Computed values

1. niobium ruthenium arsenide (NbRuAs) (F-43m, no. 216): HSE06 elastic stiffness coefficient c44 93.63 GPa, Poisson's ratio from the Hill-averaged bulk and shear moduli 0.329, polycrystalline longitudinal sound velocity 6.069 km/s, vt (polycrystal) 3.066 km/s, elastic-constant Debye temperature TD 397.3 K